Formula  Space group  System  Theory  MLIP-BTE fraction of phonon thermal conductivity arising from intermode tunneling at 300 K [%]  τ_4ph⁻¹/τ_tot⁻¹ for heat-carrying phonons at T = 300 K (machine-learned potential, Boltzmann equation) [%]  Phonon mean free path at 50% cumulative lattice thermal conductivity at 300 K (BTE, machine-learning potential) [nm]  Lattice thermal conductivity κa at 300 K (Boltzmann transport, ML potential) [W/m·K]  MLIP-based phonon thermal conductivity in the b direction at 300 K from Boltzmann transport theory [W/m·K]  MLIP-based BTE lattice thermal conductivity along c at 300 K [W/m·K]
LiBaYMg₂Ag₂Sb₄  P2₁/m  temperature: 300  Boltzmann equation in PET-MAD, on a structure that the potential relaxed and DFT didn't  23.72  15.6  20.4  0.96  1.03  0.60
Lu₂TeS₂  Immm  temperature: 300  Boltzmann equation in PET-MAD, on a structure that the potential relaxed and DFT didn't  1.73  19.2  17.4  3.94  5.67  2.08
LaRhTeO₆  P312  temperature: 300  Boltzmann equation in PET-MAD, on a structure that the potential relaxed and DFT didn't  2.69  6.1  23.5  6.51  6.51  4.76
Ca₂Pt₃O₈  R3̄m  temperature: 300  Boltzmann equation in PET-MAD, on a structure that the potential relaxed and DFT didn't  1.00  3.0  101.6  26.73  26.73  14.25
Pt3B2S6  P6/m  temperature: 300  Boltzmann equation in PET-MAD, on a structure that the potential relaxed and DFT didn't  0.51  9.4  77.0  2.29  2.29  39.99
CuIn₇Se₁₀  P1  temperature: 300  Boltzmann equation in PET-MAD, on a structure that the potential relaxed and DFT didn't  7.90  14.1  62.6  1.33  1.02  1.18
LiZrCoSi  F4̄3m  temperature: 300  Boltzmann equation in PET-MAD, on a structure that the potential relaxed and DFT didn't  5.19  13.3  14.0  2.81  2.81  2.81
Rb₃CuO₂  P2₁/c  temperature: 300  Boltzmann equation in PET-MAD, on a structure that the potential relaxed and DFT didn't  37.00  17.0  9.5  0.73  0.73  0.74